Computed values

NaAgBaFeV2O8 (P3m1) (-1% biaxial strain in the (0001) plane) was studied in PET-OMAD-S (machine-learned potential), where its cell volume per atom equals 12.5 Å3/atom. RuNiPt6 (I4/mmm) was studied in rSCAN (remark: doubtful: it includes the strain energy of another functional's geometry), where its heat of formation equals 0.00 eV per atom. Within DFT (PBEsol), VAu2 (Immm) (at the lattice parameters of TaAu2) is found to have a D(E) averaged from about 0.2 eV below to about 0.2 eV above E_F of 1.093 states/eV per atom, a mean Fermi speed of 2.265 10⁵ m/s, a degree of spin polarisation around E_F of 34.01 % and a largest atomic spin magnetic moment of 0.328 μ_B. Sr2YO3 (P-3m1) (P3m1 ordered phase, 33% dissimilar pairs) was studied in SevenNet-l3i5 (machine-learned potential), where its cell volume per atom equals 16.4 Å3/atom.